Calculated properties

| Formula | Case | Functional | Remark | Result |
|---|---|---|---|---|
| CH₃CH₂OH(a) → CH₃CH₂O(a) + H(a) on the Mo(110) facet | - | rev-vdW-DF2 | - | O-H bond length in the transition state (breaking bond) 1.19 Å; TS imaginary mode frequency with a frozen slab (absolute value) 1117 cm-1; q_ads(TS), net Bader charge -0.36 e; ΔZPE‡ (forward) -0.17 eV |
| theta-Al₂O₃ (001) slab model (space group C2/m, 6 cation layers, no substrate) | Miller indices referred to a 11.8 × 2.9 × 5.6 Å cell, 2×1 surface cell, 2 HF adsorbed per 34 Å² cell on each surface | r²SCAN+rVV10 | the same calculation in HSE06 missed its lab check; sensitive to the arrangement of H; the k-mesh can miss a band edge | ionisation energy I from bulk E_v (mean of top and bottom faces) 8.22 eV |
| reaction MoHCp2* → MoH(Cp)* + (Cp)* on Mo/N-terminated β-Mo2N(001) | - | RPBE//rev-vdW-DF2 | no saddle, as the path falls straight to the products; the top lies below the separated reactants or products | forward barrier on the proposed reaction coordinate, measured from the adsorbed reactant -0.07 eV |
| Si0.5Ge0.5(100)-(2×1), with one H on each dimer atom | O atom (in ClOS; bonded to S, and to Si of the surface) of reacted SOCl2 (split into ClOS (on Si) and Cl (on Ge)), coverage 0.82 per nm² | PBEsol ΔSCF on r²SCAN+rVV10 geometries | not checked against measurements; one random arrangement of the alloy; other products may be lower | O 1s XPS chemical shift referenced to the O atom bonded to S in the free SOCl₂ molecule -2.32 eV |
| gas-phase reaction Si(CH3)3(N(C(CH3)(NCH(CH3)2))(CH(CH3)2)) → Si(CH3)3(N(C(CH3)(NCHCH3))(CH(CH3)2)) + CH3 | - | optB88-vdW//PBE0-D3(BJ) | not checked against measurements | heat of reaction, ΔH, at 298 K 284.5 kJ mol⁻¹ |
| Ti(NMe2)4 adsorbed on Si(100)-(2×1), with one Cl on each dimer atom | molecular adsorbate, areal density 0.85 nm⁻² | RPBE-D3//r²SCAN+rVV10 | not checked against measurements; the gap nearly closes, so it's sensitive to the cell and method | adsorption energy, negative when adsorption is favourable -0.54 eV |
| a-SiO₂ (4.1 OH/nm²) | reaction O-[C3H9Si]* + AlCl3 → O-AlCl2* + [C3H9Si]Cl at a full inhibitor layer of (dimethylamino)trimethylsilane (bound by SiMe3(NMe2) + H* → SiC3H9* + C2H7N; 2.8 per nm²), supercell area of 1.45 nm² | HSE06-D3(BJ)//r²SCAN+rVV10 | not checked against measurements; one patch of a glass that a learned potential made; the slab has a lower form | transition-state level, with the zero of energy at the separated reactants 0.28 eV; E_a from the adsorbed state 1.24 eV; final-state energy with products adsorbed, relative to reactants at infinite separation -0.48 eV; energy of the separated products relative to the separated reactants -0.03 eV |
| the reaction NH2N* → NHN* + H* on Rh(211) | - | RPBE//rev-vdW-DF2 | not checked against measurements | Δ_rE for separately adsorbed species -0.19 eV |
| aqueous cleavage of the Si-O bond of Si(OH)3-OH by water (helped by H3PO4) | 3 added explicit waters, c(etchant) = 1 mol/L, along the associative path | PBE0-D3(BJ)/SMD//B3LYP-D4 | this method missed its lab check | ΔG‡(25 °C, largest rise from reactants or any earlier minimum) 75.7 kJ mol⁻¹; common logarithm of the transition-state theory (TST) rate per bond per second in 1 molar etchant at 25 °C -0.5 |
| conversion of CuI(g) and CH₃(g) into Cu(g) and CH₃I(g) via abstraction | - | transition-state theory with Eckart tunneling on PW6B95-D3(BJ)//ωB97X-D3(BJ) | not checked against measurements | log10(k_∞/cm³ molecule⁻¹ s⁻¹) at 100 °C -15.3; log10(k_∞/cm³ molecule⁻¹ s⁻¹) at 200 °C -14.5; log10(k_∞/cm³ molecule⁻¹ s⁻¹) at 300 °C -14.1; log10(k_∞/cm³ molecule⁻¹ s⁻¹) at 400 °C -13.8 |
| 5-layer stack of WS2 in AbA CaC BcB CaC AbA stacking | site order: bottom to top, uppercase = anion | LDA | not checked against measurements; the LDA lacks long-range dispersion | interlayer binding energy per unit area per interface 12.09 meV/Å^2 |
| borophosphosilicate glass with three B and two P to 14 Si (modelled as Si28B6P4O75) | reaction P-O + HF → P-F + H-O of one molecule with one P-O bond, at one 1.56 Å bond picked as typical, with the attacked P bonded to 4 O, and the leaving O to 1 P and 1 Si at an angle of 151° to the bond | r²SCAN on r²SCAN+rVV10 geometries | the same calculation in r2SCAN+rVV10 missed its lab check on reaction energies; the glass is a bond-switching model | ΔE_r with respect to the isolated gas molecule and the empty glass host (exothermic if < 0) -0.28 eV |